DFT results

DFT-r2SCAN predicts that rhombohedral Ga2 Mg3 O6 (R3m, rhombohedral) (with the lattice vectors of Mg3In2O6) (remark: doubtful) has a hole eff. mass (directional harmonic avg.) of 3.330 m_0.

LDA+SOC gives orthorhombic Be1 Cl2 (Ibam, orthorhombic) (with the lattice vectors of BeBr2) a hole eff. mass (directional harmonic avg.) of 3.433 m_0.

r2SCAN+D3(BJ) predicts that triclinic C9H5N (P-1, triclinic) ((010)-plane biaxial strain: +1.5%) (remark: doubtful: the cell may not be fully relaxed) has a hole eff. mass (directional harmonic avg.) of 3.367 m_0.

MS0 predicts that CdInGaGeN4 (I-4) (-1% uniaxial strain along [100]) has a hole eff. mass (directional harmonic avg.) of 0.233 m_0, a strain energy per atom of 0.606 meV atom⁻¹ and a uniaxial normal stress (compression negative) of -1.225 GPa.

DFT-r2SCAN gives X2-Y2SiO5 (C2/c) (remark: doubtful) a hole eff. mass (directional harmonic avg.) of 2.126 m_0.

rSCAN predicts that Pb2HfSnO6 (P4/mmm) (remark: doubtful) has a hole eff. mass (directional harmonic avg.) of 1.635 m_0.

mTASK gives orthorhombic Al8 As3 P5 (Amm2, orthorhombic) (with the lattice vectors of Al8P5Sb3) a hole eff. mass (directional harmonic avg.) of 0.364 m_0.

GLLB-SC gives monoclinic Cl4 S2 Sb4 Se1 Te1 (Cm, monoclinic) a hole eff. mass (directional harmonic avg.) of 1.488 m_0.

TM predicts that orthorhombic O6 Pb1 Sr2 Zr1 (Pmma, orthorhombic) has a hole eff. mass (directional harmonic avg.) of 2.827 m_0 and a ΔE vs. C2/m order of 1.982 meV atom⁻¹.

GLLB-SC predicts that beta-Li3N (+3% shear, axes [11-20] and [1-100]) has a hole eff. mass (directional harmonic avg.) of 1.213 m_0.

DFT (LDA) predicts that hexagonal B1 P1 (P6_3/mmc, hexagonal) ((0001)-plane biaxial strain: +0.75%) has a hole eff. mass (directional harmonic avg.) of 0.323 m_0.

GLLB-SC predicts that trigonal Mg2 Pb1 S3 (P3m1, trigonal) (remark: doubtful) has a hole eff. mass (directional harmonic avg.) of 1.333 m_0.

WC predicts that cubic K1 O3 Ta1 (Pm-3m, cubic) (remark: doubtful) has a hole eff. mass (directional harmonic avg.) of 1.457 m_0.

SG4 predicts that In2ScBN4 (R3m) has a hole eff. mass (directional harmonic avg.) of 0.582 m_0.

DFT-r2SCAN predicts that monoclinic Rb2 S4 Sn2 Sr1 (C2/m, monoclinic) (+2% (001) biaxial strain, out-of-plane dimension fixed) (remark: doubtful) has a hole eff. mass (directional harmonic avg.) of 0.625 m_0.

mTASK predicts that hexagonal K1 Sc1 Te2 (P6_3/mmc, hexagonal) has a hole eff. mass (directional harmonic avg.) of 0.384 m_0.